Computed values

When the D03 Ta₃W(110) surface (4.6-Å-thick slab) is calculated with HSE06 hybrid DFT, the computed energy band gap is 0.00 eV. When a neutral Li interstitial in TaW2MoSe8 (P-6m2) (36-atom cell, from the pure elements) is calculated with r²SCAN+rVV10, the E_form is -0.58 eV. We ran DFT (PBEsol) on PtAu₂ (#139) and found that its mean density of states in a window of roughly ±0.4 eV centred on E_F is 0.484 states/eV per atom. When the NbMoN₂(11-20) surface (#194) (7.2-Å-thick slab) is calculated with DFT (PBEsol), the mean density of states in a window of roughly ±0.2 eV centred on E_F is 0.616 states/eV per atom. When a (10-10)-oriented slab of Nb₂Co₃Sn (film thickness ~9 Å, plane indexed on the ordered lattice, Rh replacing the outermost Co atoms) is calculated with r2SCAN meta-GGA, the work function is 4.38 eV. When the ZnGaNO(010) surface (#26) (16.7-Å-thick slab) is calculated with DFT-LDA (remark: doubtful: it includes the strain energy of another functional's geometry), the surface energy per unit area is 1.60 J m-2. When the Zr₂S₃(11-20) surface (#148) (6.1-Å-thick slab) is calculated with HISS (remark: doubtful: it includes the strain energy of another functional's geometry), the surface energy per unit area is 0.69 J m-2. We ran SevenNet-l3i5 (machine-learned potential) on a W_Nb center in half-Heusler NbCoGe (substituted fraction x = 1/8) and found that its ΔE_sub is 1.28 eV. We ran r²SCAN+D3(BJ) on Zr2SeTe3 (P-3m1) and found that its mean density of states in a window of roughly ±0.4 eV centred on E_F is 0.217 states/eV per atom. We ran HSE06 hybrid DFT on the Ru₄Ir₅(110) surface (#139) (11.4-Å-thick slab) and found that its mean density of states in a window of roughly ±0.2 eV centred on E_F is 0.861 states/eV per atom. We ran SCAN+rVV10 on ordered NbMo₁.₅W₀.₅CrN₂ (#107) (remark: doubtful: it includes the strain energy of another functional's geometry) and found that its mixing energy relative to NbMo₂CrN₂ and NbW₂CrN₂ in the P4mm structure is -3.919 meV per atom. When the ordered ZnSe₀.₅Te₀.₅(010) surface (#8) (6.2-Å-thick slab) is calculated with DFT (PBEsol), the surface energy per unit area is 0.37 J m-2. When an Al_Sn× center in AlSnS₂ (#166) (28 atoms per supercell, pure elements as reference) is calculated with MACE-MPA-0 (machine-learned potential), the E_form is 0.22 eV. We ran TPSS on a sheet of WMoS3Se (remark: doubtful) and found that its VBM depth below vacuum is 5.89 eV. We ran HSE06 hybrid DFT on a Cu_Au center (12-fold site) in MgAu₅Al (#123) (substituted fraction x = 1/20) and found that its ΔE_sub is 0.29 eV. We ran HSE06 hybrid DFT on Ge substituting for Sn in ZnSnO3 (R32) (12.5% Ge) and found that its computed largest eigenvalue gap in the neighborhood of the Fermi level is 3.138 eV and its computed highest occupied to lowest unoccupied eigenvalue gap is 3.138 eV. As measured, ZnSnO3 (phase not stated) has a band gap of 3.5 eV (1e+20 carriers per cm³). We ran HSEsol on the LaCuAlSi₂(100) surface (#119) (6.1-Å-thick slab) and found that its work function is 3.84 eV. We ran DFT-LDA on LaMnF₅ (#15) (remark: not the ground state) and found that its highest spin magnetic moment among all atomic sites is 4.867 μ_B. When a 2D form of Sb₂SeTe₂ (#10) (3L) is calculated with DFT-LDA, the VBM depth below vacuum is 5.12 eV. When N substituting for O in HHgOF (P212121) (1 in 8) is calculated with r²SCAN+rVV10, the M_tot per cell is 1 μ_B and the highest spin magnetic moment among all atomic sites is 0.210 μ_B. When Ca₂NbNi₃As₄ (#115) is calculated with HSE06 hybrid DFT, the mean density of states in a window of roughly ±0.4 eV centred on E_F is 0.356 states/eV per atom. When ordered Hf₀.₅Ti₀.₅Au₄Zn₃ (#65) is calculated with r2SCAN meta-GGA, the computed energy band gap is 0.00 eV. We ran r2SCAN meta-GGA on the ScRh₄(110) surface (#87) (8.6-Å-thick slab) and found that its mean density of states in a window of roughly ±0.2 eV centred on E_F is 1.476 states/eV per atom. We ran HSE06 hybrid DFT on Ba₆Au₃Sb₂As (#71) and found that its θ_D from the mean sound velocity is 172.7 K.